Q: What does HSE06 give for a (0001) surface slab of NiBa2F6 (~9 Å thick, indexed on the ordered crystal's axes, outermost Ba replaced by Pb)?
A: The electron affinity is 2.06 eV.

Q: What does SevenNet-0 (machine-learned potential) give for neutral interstitial Ge in Al2MgGeN4 (Pm, no. 6) (32-atom supercell, referenced to the pure elements)?
A: The defect formation energy is 6.59 eV.

Task: estimate the B3LYP result for CoScCs2Br6 (P-3m1, no. 164).
Answer: calculated widest gap near the Fermi level 2.517 eV, calculated gap between filled and empty levels 2.517 eV and largest spin moment on one atom 1.928 μB

Task: estimate the PET-MAD-S 1.6 (machine-learned potential) result for the (100) face of Zn2AuMg (I4/mmm, no. 139) (film 10.1 angstroms in thickness).
Answer: surface energy 1.12 J/m2

Task: estimate the r²SCAN result for neutral interstitial Mn in Mn3Cs2Se4 (Ibam, no. 72) (36-site supercell) (remark: not the ground state).
Answer: net spin moment of the cell 63 μB and largest spin moment on one atom 4.498 μB

Q: What does GGA-PBEsol give for the (100) face of plutonium oxybromide (P4/nmm, no. 129) (film 10.1 angstroms in thickness)?
A: The largest spin moment on one atom is 4.291 μB.

Task: estimate the r²SCAN result for Cu2RhMg3 (P-3m1, no. 164).
Answer: calculated band gap 0.00 eV

Task: estimate the PET-MAD-S 1.6 (machine-learned potential) result for AgCuGa2Se4 (Amm2).
Answer: energy of formation -0.53 eV/atom

Q: What does GGA-PBEsol give for SnMnCs2Te4 (Fddd, no. 70)?
A: The calculated band gap is 0.36 eV.

Task: estimate the GGA-PBEsol result for the (010) surface of BaZnGa (Pnma) (7.3 Å film).
Answer: surface energy 0.67 J/m2

Task: estimate the r²SCAN+D3(BJ)-ATM result for the (10-10) face of WTaN (P31m, no. 157) (film 4.5 angstroms in thickness).
Answer: density of states within about 0.2 eV of the Fermi level 0.922 states/eV per atom

Task: estimate the r²SCAN+SOC result for BiSc2S (Pmmn, no. 59).
Answer: density of states within about 0.4 eV of the Fermi level 0.505 states/eV per atom

Q: What does BEEF-vdW give for BiInAu (R-3m, no. 166) (remark: doubtful: it includes the strain energy of another functional's geometry)?
A: The energy of formation is -0.04 eV/atom.

Task: estimate the r²SCAN result for In substituting for Mg in MgTaPd6 (P4/mmm) (1 in 4).
Answer: substitution energy -0.12 eV

Q: What does r²SCAN give for the neutral Zn vacancy (site 3 of 3) in Zn5Zr4Sc (P4/mmm, no. 123) (40-site supercell)?
A: The density of states within about 0.4 eV of the Fermi level is 0.677 states/eV per atom.

Q: What does MACE-MPA-0 (machine-learned potential) give for Sn2Mg2Ca2Ba (R-3m, no. 166)?
A: The elastic constant C44 is 17.37 GPa, the Poisson's ratio (Hill average) is 0.234, the longitudinal speed of sound in a polycrystal is 3.597 km/s, the transverse speed of sound in a polycrystal is 2.119 km/s and the elastic Debye temperature is 221.3 K.

Q: What does GGA-PBEsol give for a neutral Ge-on-Si antisite in Ti2SiGe3 (C222) (36-atom cell)?
A: The density of states within about 0.4 eV of the Fermi level is 0.385 states/eV per atom.

Task: estimate the GGA-PBEsol result for Cl substituting for Se in CsCrSe2 (R-3m) (1 in 14).
Answer: substitution energy -0.16 eV

Task: estimate the HISS result for Na4H12N8C8O11F (Cm, no. 8) (remark: doubtful).
Answer: calculated widest gap near the Fermi level 2.924 eV

Task: estimate the HSE06 result for a neutral Ga antisite on the Zn site in Ga6ZnCa2 (C2/m, no. 12) (36-atom supercell, referenced to the pure elements) (remark: doubtful: it includes the strain energy of another functional's geometry).
Answer: defect formation energy 0.01 eV

Q: What does HSE06 give for H at the O position (site 2 of 3) in calcium orthotellurate (P21/c, no. 14) (site fraction 1/24)?
A: The substitution energy is 4.73 eV.

Task: estimate the PET-OMat-S (machine-learned potential) result for a neutral Au vacancy in PtAuAl4 (P4/mmm) (24-atom cell, from the pure elements).
Answer: defect formation energy 2.75 eV

Task: estimate the HSE06 result for the (10-10) surface of NiAs-type BaO (P63/mmc) (6.5 Å film).
Answer: calculated band gap 1.94 eV
Measurements on bulk BaO (Fm-3m) find a band gap of 4.2 eV (single crystal).

Q: What does r²SCAN give for a neutral Al vacancy (9-fold site) in Y3Ru2Al9 (Immm) (42-atom cell)?
A: The mean outward shift of the defect site's first shell of neighbours is -0.009 Å and the largest shift of a host atom is 0.254 Å.